Q: What does HSE06 give for orthorhombic SrSc$_{2}$S$_{3}$O (space group Cmc2$_{1}$)?
A: The lattice constant a is 3.632 Å, the lattice constant b is 11.75 Å, the lattice constant c is 12.84 Å, the density is 3.511 g/cm³, the mean distance to the nearest neighbour is 2.405 Å and the shortest distance from Sr to its first shell of neighbours is 2.887 Å.